First-principles data

Formula	Space group	Theory	Density [g/cm3]	Mean nearest-neighbour distance [Å]	Lattice parameter a [Å]	c-axis length [Å]	Mean bond length at the Ta site for 8-fold coordination [Å]
Zr₂TaAu	P4/mmm, tetragonal	r2SCAN	11.61	2.955	3.407	6.907	2.947